First-principles data

Calculations on an O vacancy with added N near the interface of amorphous HfO2 on amorphous SiO2 (model 2) (0.3 Å into the amorphous HfO2 from interface 1) with HISS (remark: one site in one model; the passivant doesn't stay bonded at the defect; includes a wider rearrangement of the stack; its depth differs with its charge; the same calculation in HSE06 missed its lab check) yield a +4/+1 trap level above the valence band edge of amorphous HfO2 of 1.69 eV.
Calculations on near-interface oxygen vacancy in a-HfO2/a-Al2O3 (0.1 Å from interface 1 on the amorphous Al2O3 side) with DFT-HSE06 (remark: one site in one model; one charge is only metastable; the glass itself may hold the carrier; this method missed its lab check) yield a -1/-2 trap level above the valence band edge of amorphous HfO2 of 5.53 eV.